{"compound": "Ru2V2CN3", "space_group": "Cmmm", "method": "LDA", "average DOS within approximately ±0.2 eV of the Fermi level [states/eV per atom]": 0.883}
{"compound": "Sc4IrCoNi2", "space_group": "R-3m", "method": "vdW-DF2", "average DOS within approximately ±0.2 eV of the Fermi level [states/eV per atom]": 0.607}
{"compound": "HfTiMoPd", "space_group": "P4mm", "system": "+3.6% biaxial strain in the (001) plane", "method": "PBEsol", "average DOS within approximately ±0.2 eV of the Fermi level [states/eV per atom]": 0.729, "mean Fermi velocity ⟨vF⟩ [10⁵ m/s]": 3.575, "energy difference ΔE with respect to the unstrained lattice [meV per atom]": 38.34, "⟨σ∥⟩ (tension positive) [GPa]": 10.23}
{"compound": "Bi2PS", "space_group": "R-3m", "method": "r2SCAN", "remark": "doubtful", "average DOS within approximately ±0.2 eV of the Fermi level [states/eV per atom]": 0.443}
{"compound": "MgScBi", "space_group": "P4/nmm", "method": "HSE06", "average DOS within approximately ±0.2 eV of the Fermi level [states/eV per atom]": 0.413}
{"compound": "TaPtSe4", "space_group": "P2/m", "system": "external pressure of 2 GPa", "method": "r2SCAN+D3(BJ)", "average DOS within approximately ±0.2 eV of the Fermi level [states/eV per atom]": 0.520}
{"compound": "In4AlN3As2", "space_group": "Cm", "system": "-2% [010] uniaxial strain", "method": "HSE06", "average DOS within approximately ±0.2 eV of the Fermi level [states/eV per atom]": 0.060, "energy difference ΔE with respect to the unstrained lattice [meV per atom]": 2.839, "applied uniaxial stress (σ > 0 for tension) [GPa]": -2.379}
{"compound": "TaGe", "space_group": "P6_3/mmc", "method": "WC", "average DOS within approximately ±0.2 eV of the Fermi level [states/eV per atom]": 0.497, "mean Fermi velocity ⟨vF⟩ [10⁵ m/s]": 5.676}
{"compound": "Mn2FePtNi2", "space_group": "P3m1", "method": "PBEsol", "average DOS within approximately ±0.2 eV of the Fermi level [states/eV per atom]": 1.184, "spin polarization near the Fermi level [%]": -9.72, "maximum atom-resolved spin moment [μB]": 3.290}
{"compound": "Ca2PdAu3In2", "space_group": "P3m1", "system": "(0001)-plane biaxial strain: +1%", "method": "HSE06", "average DOS within approximately ±0.2 eV of the Fermi level [states/eV per atom]": 0.373}
{"compound": "V6WCr", "space_group": "P4/mmm", "method": "OFR2", "average DOS within approximately ±0.2 eV of the Fermi level [states/eV per atom]": 1.462}
{"compound": "NbTa4PtAl2", "space_group": "Pm", "system": "in the NbMo4PtAl2 lattice", "method": "PBEsol", "average DOS within approximately ±0.2 eV of the Fermi level [states/eV per atom]": 0.472}